First-principles data

r2SCAN+rVV10 run on PtPS (#60) (remark: has imaginary modes) finished: highest phonon frequency = 514 cm-1, highest longitudinal phonon frequency at gamma = 512 cm-1
r2SCAN run on TiRu₃O₈ (#71) (remark: may be too low, without LO-TO splitting) finished: highest phonon frequency = 736 cm-1
r2SCAN run on Ag₅Cu₂F₁₂ (#12) (remark: has imaginary modes; may be too low, without LO-TO splitting) finished: highest phonon frequency = 506 cm-1
r2SCAN run on K6CdO4 (P63mc) finished: highest phonon frequency = 456 cm-1, highest longitudinal phonon frequency at gamma = 451 cm-1, mean phonon frequency = 182 cm-1, Debye temperature of the mean phonon frequency = 349 K, widest phonon gap = 12 cm-1, zero point energy = 33.8 meV/atom
r2SCAN run on KZn₄AsP₂ (#166) finished: highest phonon frequency = 336 cm-1, highest longitudinal phonon frequency at gamma = 335 cm-1, mean phonon frequency = 163 cm-1, Debye temperature of the mean phonon frequency = 312 K, widest phonon gap = 80 cm-1, zero point energy = 30.3 meV/atom
r2SCAN run on EuFe4Al8 (I4/mmm) finished: highest phonon frequency = 388 cm-1, mean phonon frequency = 238 cm-1, Debye temperature of the mean phonon frequency = 457 K, widest phonon gap = 0 cm-1, zero point energy = 44.3 meV/atom, isochoric specific heat at 298 K = 0.488 J/(g K)
r2SCAN+rVV10 run on C16H12MnN8 (C2/c) finished: highest phonon frequency = 3194 cm-1, highest longitudinal phonon frequency at gamma = 3194 cm-1, mean phonon frequency = 1044 cm-1, Debye temperature of the mean phonon frequency = 2003 K, widest phonon gap = 709 cm-1, zero point energy = 194.2 meV/atom
r2SCAN run on SrAu₅ (#191) finished: highest phonon frequency = 188 cm-1, mean phonon frequency = 85 cm-1, Debye temperature of the mean phonon frequency = 163 K, widest phonon gap = 0 cm-1, zero point energy = 15.8 meV/atom, isochoric specific heat at 298 K = 0.137 J/(g K)
r2SCAN+rVV10 run on CaBi₂F₁₂ (#2) finished: highest phonon frequency = 617 cm-1, highest longitudinal phonon frequency at gamma = 617 cm-1, mean phonon frequency = 264 cm-1, Debye temperature of the mean phonon frequency = 506 K, widest phonon gap = 122 cm-1, zero point energy = 49.1 meV/atom
r2SCAN run on Gd(OH)2Cl (P21/m) finished: highest phonon frequency = 3761 cm-1, highest longitudinal phonon frequency at gamma = 3761 cm-1, mean phonon frequency = 731 cm-1, Debye temperature of the mean phonon frequency = 1402 K, widest phonon gap = 2890 cm-1, zero point energy = 135.9 meV/atom
r2SCAN+U run on Ag₂CuMnO₄ (#10) finished: highest phonon frequency = 718 cm-1, mean phonon frequency = 323 cm-1, Debye temperature of the mean phonon frequency = 619 K, widest phonon gap = 0 cm-1, zero point energy = 60.0 meV/atom, isochoric specific heat at 298 K = 0.397 J/(g K)
r2SCAN+U run on CrVO4-type iron vanadate finished: highest phonon frequency = 1000 cm-1, highest longitudinal phonon frequency at gamma = 998 cm-1, mean phonon frequency = 402 cm-1, Debye temperature of the mean phonon frequency = 770 K, widest phonon gap = 127 cm-1, zero point energy = 74.7 meV/atom
r2SCAN run on Sr2GaNbO6 (C2/m) finished: highest phonon frequency = 835 cm-1, mean phonon frequency = 320 cm-1, Debye temperature of the mean phonon frequency = 615 K, widest phonon gap = 110 cm-1, zero point energy = 59.6 meV/atom, isochoric specific heat at 298 K = 0.460 J/(g K)
r2SCAN run on Cr₃IrN (#221) finished: highest phonon frequency = 693 cm-1, mean phonon frequency = 274 cm-1, Debye temperature of the mean phonon frequency = 526 K, widest phonon gap = 158 cm-1, zero point energy = 51.0 meV/atom, isochoric specific heat at 298 K = 0.289 J/(g K)
r2SCAN run on MgPtTaO₆ (#102) (remark: may be too low, without LO-TO splitting) finished: highest phonon frequency = 817 cm-1
r2SCAN+rVV10 run on Tl6SI4 (P4/mnc) finished: highest phonon frequency = 210 cm-1, highest longitudinal phonon frequency at gamma = 203 cm-1, mean phonon frequency = 62 cm-1, Debye temperature of the mean phonon frequency = 118 K, widest phonon gap = 67 cm-1, zero point energy = 11.5 meV/atom
r2SCAN+rVV10 run on SnGeTe3 (P-31m) finished: highest phonon frequency = 276 cm-1, mean phonon frequency = 110 cm-1, Debye temperature of the mean phonon frequency = 210 K, widest phonon gap = 46 cm-1, zero point energy = 20.4 meV/atom, isochoric specific heat at 298 K = 0.211 J/(g K)
r2SCAN+U run on Ba₂MnB₆O₁₂ (#148) finished: highest phonon frequency = 1540 cm-1, mean phonon frequency = 573 cm-1, Debye temperature of the mean phonon frequency = 1099 K, widest phonon gap = 180 cm-1, zero point energy = 106.6 meV/atom, isochoric specific heat at 298 K = 0.537 J/(g K)
r2SCAN run on FeRh₂Se₄ (#12) (remark: may be too low, without LO-TO splitting) finished: highest phonon frequency = 244 cm-1
r2SCAN run on Ca₄As₂S (#122) finished: highest phonon frequency = 279 cm-1, highest longitudinal phonon frequency at gamma = 279 cm-1, mean phonon frequency = 162 cm-1, Debye temperature of the mean phonon frequency = 311 K, widest phonon gap = 0 cm-1, zero point energy = 30.1 meV/atom
r2SCAN run on lithium pyrosilicate (#113) finished: highest phonon frequency = 1073 cm-1, highest longitudinal phonon frequency at gamma = 1073 cm-1, mean phonon frequency = 466 cm-1, Debye temperature of the mean phonon frequency = 893 K, widest phonon gap = 144 cm-1, zero point energy = 86.6 meV/atom
r2SCAN run on Ni2P (P-62m) finished: highest phonon frequency = 465 cm-1, mean phonon frequency = 222 cm-1, Debye temperature of the mean phonon frequency = 425 K, widest phonon gap = 44 cm-1, zero point energy = 41.2 meV/atom, isochoric specific heat at 298 K = 0.451 J/(g K)
r2SCAN+rVV10 run on CdAlCl₄ (#2) finished: highest phonon frequency = 536 cm-1, highest longitudinal phonon frequency at gamma = 536 cm-1, mean phonon frequency = 189 cm-1, Debye temperature of the mean phonon frequency = 362 K, widest phonon gap = 117 cm-1, zero point energy = 35.1 meV/atom
r2SCAN run on LaAuOTe (#67) finished: highest phonon frequency = 496 cm-1, highest longitudinal phonon frequency at gamma = 496 cm-1, mean phonon frequency = 159 cm-1, Debye temperature of the mean phonon frequency = 306 K, widest phonon gap = 39 cm-1, zero point energy = 29.6 meV/atom
r2SCAN+U run on WO₂F (#15) finished: highest phonon frequency = 938 cm-1, mean phonon frequency = 350 cm-1, Debye temperature of the mean phonon frequency = 671 K, widest phonon gap = 48 cm-1, zero point energy = 65.1 meV/atom, isochoric specific heat at 298 K = 0.328 J/(g K)
r2SCAN+rVV10 run on Ba₃In₂P₄ (#58) finished: highest phonon frequency = 317 cm-1, highest longitudinal phonon frequency at gamma = 317 cm-1, mean phonon frequency = 155 cm-1, Debye temperature of the mean phonon frequency = 298 K, widest phonon gap = 29 cm-1, zero point energy = 28.9 meV/atom
r2SCAN run on YCuSeS (#156) finished: highest phonon frequency = 345 cm-1, highest longitudinal phonon frequency at gamma = 345 cm-1, mean phonon frequency = 162 cm-1, Debye temperature of the mean phonon frequency = 311 K, widest phonon gap = 30 cm-1, zero point energy = 30.2 meV/atom
r2SCAN+rVV10 run on Cs3ScSb2 (Ibam) finished: highest phonon frequency = 251 cm-1
r2SCAN run on double perovskite Ca₂InSbO₆ finished: highest phonon frequency = 726 cm-1, highest longitudinal phonon frequency at gamma = 726 cm-1, mean phonon frequency = 337 cm-1, Debye temperature of the mean phonon frequency = 647 K, widest phonon gap = 34 cm-1, zero point energy = 62.7 meV/atom
r2SCAN+U run on Li₂CrCl₄ (#12) finished: highest phonon frequency = 361 cm-1, highest longitudinal phonon frequency at gamma = 361 cm-1, mean phonon frequency = 181 cm-1, Debye temperature of the mean phonon frequency = 346 K, widest phonon gap = 0 cm-1, zero point energy = 33.6 meV/atom
r2SCAN run on BaAl2GeS6 (P1) finished: highest phonon frequency = 505 cm-1, highest longitudinal phonon frequency at gamma = 505 cm-1, mean phonon frequency = 243 cm-1, Debye temperature of the mean phonon frequency = 466 K, widest phonon gap = 80 cm-1, zero point energy = 45.1 meV/atom
r2SCAN+rVV10 run on MnGaSn2S5 (Cmc21) (remark: may be too low, without LO-TO splitting) finished: highest phonon frequency = 382 cm-1